Task: estimate the DFT (PBE) result for trigonal Ga2AlAs3 [No. 156] (-2.4% biaxial strain in the (10-10) plane, other dimensions held).
Answer: energy relative to the unstrained cell 14.57 meV/atom and mean in-plane stress, positive in tension -4.261 GPa